First-principles data

- monoclinic CaCl<sub>2</sub>F<sub>8</sub> in C2/c: HSE06 calculated least direct gap 5.76 eV
- NaFe2CrOF8 in Pnma: r2SCAN+U largest atomic moment 3.92 μB, magnetisation 0.00 T, lead of parallel spins over the best other order -125 meV per magnetic atom